Ni3WO6 [R3] was studied in r²SCAN+U, where its bulk modulus equals 182 GPa.
Li5Cr2V5O12 [P1] was studied in r²SCAN+U, where its theoretical least direct gap equals 0.87 eV.